First-principles data

According to TASK, Lu2IClBr4 in P1, #1 has a calculated band gap of 5.06 eV.
According to HSE06, Na2ScO6Cl in R-3, #148 has a calculated band gap of 3.11 eV.
At the HSE06 level, SrMg2PAs in P3m1 (on the lattice of CaMg2PAs) shows a calculated band gap of 1.85 eV.
According to HSE06, Ag7Pt in Fm-3m, #225 (on the lattice of Rh7Pt) has a calculated band gap of 0.00 eV.
At the HSEsol level, AgPdAu6 in I4/mmm shows a calculated band gap of 0.00 eV.
According to PBEsol, CaIn2Se4 in Fd-3m, #227 has a calculated band gap of 0.94 eV.
At the HSE06+D3(BJ) level, NbF2Cl2 in P2/c, #13 (at 4.5 GPa) shows a calculated band gap of 0.00 eV.
At the PBEsol level, iron selenide (FeSe) in P6_3/mmc, #194 shows a calculated band gap of 0.00 eV.
At the PBEsol level, Ce3CrN in Pm-3m (on the lattice of Ce3AlN) shows a calculated band gap of 0.00 eV.
According to MS1, Rh3CuTi4 in P4/mmm, #123 has a calculated band gap of 0.00 eV.
According to HISS, Pt6In2N in Fm-3m, #225 has a calculated band gap of 0.00 eV.
According to HISS, Cr7Ge in Pm-3 (+1% biaxial strain in the (001) plane) has a calculated band gap of 0.00 eV.
At the WC level, Hf3Zn in Pm-3m shows a calculated band gap of 0.00 eV.
At the HSE06 level, Ga2PBi in I-42d, #122 shows a calculated band gap of 0.42 eV.
At the HISS level, Ag2CdSiSeTe3 in Cm, #8 (-3.6% biaxial strain in the (100) plane, other dimensions held) shows a calculated band gap of 1.71 eV.
According to HSE06, KLiSnS2 in C2/m, #12 has a calculated band gap of 2.37 eV.